Computed values

tetragonal PdO [P42/mmc] was studied in HSE06, where its magnetic moment per atom equals 0.00 μB per atom.

orthorhombic Be4CaCN2 [Amm2] was studied in r2SCAN, where its crystal density equals 2.87 g/cm3, its energy relative to the most stable decomposition products equals 37 meV per atom and its cohesive energy (E_coh) equals 5.18 eV atom⁻¹.

orthorhombic Zn6Ir2RhMg [Cmmm] was studied in r2SCAN, where its mean atomic volume equals 13.9 Å^3/atom.

BaNiC [P21/m] was studied in r2SCAN, where its formation enthalpy equals -0.01 eV atom⁻¹.

InReS3 [I-4m2] was studied in r2SCAN+rVV10, where its formation enthalpy equals -0.55 eV atom⁻¹.

Within r2SCAN, CuIn2AsSe2 [I-4m2] is found to have a mean atomic volume of 25.9 Å^3/atom.

monoclinic VMgO2 [P2/c] was studied in HSE06, where its calculated minimum direct band gap equals 3.38 eV.

Sr3Cr2O6 [I4/mmm] was studied in r2SCAN+U, where its mean atomic volume equals 13.7 Å^3/atom.

Within r2SCAN+rVV10, orthorhombic NbGdSiN4 [Ama2] is found to have a crystal density of 6.21 g/cm3, an energy relative to the most stable decomposition products of 216 meV per atom and a cohesive energy (E_coh) of 6.30 eV atom⁻¹.

Within r2SCAN+U, triclinic V4Zn2O9 [P-1] is found to have a crystal density of 5.26 g/cm3 and an energy relative to the most stable decomposition products of 59 meV per atom.

tetragonal PdFeAs [P4/nmm] was studied in PBEsol, where its mean atomic volume equals 13.6 Å^3/atom.

monoclinic MoInO6 [P2_1/m] was studied in r2SCAN+rVV10, where its formation enthalpy equals -1.61 eV atom⁻¹.

Within r2SCAN, tetragonal BiCa2SrN [P4/mmm] is found to have a mean atomic volume of 25.1 Å^3/atom.

ZnMnGeO4 [Pnma] was studied in r2SCAN+U+rVV10, where its rigidity modulus equals 49 GPa and its modulus of elasticity equals 131 GPa.

Within r2SCAN, rhombohedral Zr3C [R-3c] is found to have a formation enthalpy of -0.45 eV atom⁻¹.

Within r2SCAN, Pb7C2 [P21/m] is found to have a formation enthalpy of 0.10 eV atom⁻¹.

Within HSE06, rhombohedral MoKO2 [R-3m] is found to have a formation enthalpy of -1.61 eV atom⁻¹.

trigonal Cu3Sb2 [P-3] was studied in r2SCAN+rVV10, where its crystal density equals 7.76 g/cm3, its energy relative to the most stable decomposition products equals 95 meV per atom, its cohesive energy (E_coh) equals 3.50 eV atom⁻¹ and its electronic density of states at the Fermi level N(E_F) equals 0.31 per eV per atom.

tetragonal RhPt3O5 [P4_2/m] was studied in r2SCAN+rVV10 (remark: the magnetic order is undecided), where its largest site-resolved magnetic moment equals 0.79 μB, its magnetization equals 0.00 T, its magnitude of the spin polarisation P at the Fermi energy equals 0.00 % and its min(E_non-FM) − E_FM equals -2 meV per magnetic atom.

Within r2SCAN+rVV10, Gd4O5 [I4cm] is found to have a magnetic moment per atom of 0.00 μB per atom.

tetragonal Be7Zn3Cu20O40 [I-4m2] was studied in r2SCAN, where its mean atomic volume equals 9.1 Å^3/atom.

Within r2SCAN, orthorhombic Au2PdV3(102) [Pmmn] (remark: perhaps lowered by a distortion) is found to have a γ_surf of 1.69 J/m2.

Within r2SCAN, Sc4MgFe2Ni [R3m] is found to have a rigidity modulus of 26 GPa and a modulus of elasticity of 70 GPa.

The (111) surface of MnCu4Sn [F-43m] was studied in r2SCAN, where its γ_surf equals 1.40 J/m2.

Within r2SCAN+U, monoclinic GaYSr2O5 [C2/m] (NSP calculation) is found to have a formation enthalpy of -3.08 eV atom⁻¹.

Within r2SCAN+U, orthorhombic MoMgO3 [Pnma] is found to have a maximum altermagnetic spin splitting of 0.08 eV, an average altermagnetic (AM) splitting of opposite-spin bands of 0.013 eV and an E(lowest non-altermagnetic order) − E(lowest altermagnetic order) of 4.7 meV per magnetic atom.

monoclinic Fe4Ge3 [P2_1/m] was studied in r2SCAN, where its formation enthalpy equals 0.00 eV atom⁻¹.

Within r2SCAN+U, tetragonal HgCuO2 [I4_1/a] is found to have a rigidity modulus of 34 GPa and a modulus of elasticity of 91 GPa.

Within r2SCAN, tetragonal In2Pt5Ni [I4/mmm] is found to have a formation enthalpy of -0.39 eV atom⁻¹.

Within r2SCAN+rVV10, the (40-1) surface of CsFeSe2 [C2/m] is found to have a γ_surf of 0.29 J/m2.

Within PBEsol, the (11-23) surface of Zr2Nb4Mn7 [R-3m] (no spin) is found to have a γ_surf of 2.96 J/m2.

Within r2SCAN, tetragonal Al2Co2YB [P4/mmm] (remark: not an altermagnet) is found to have a degree of spin polarisation of a current flowing in the best direction of 0.00 %, a maximum altermagnetic spin splitting of 0.00 eV and an average altermagnetic (AM) splitting of opposite-spin bands of 0.000 eV.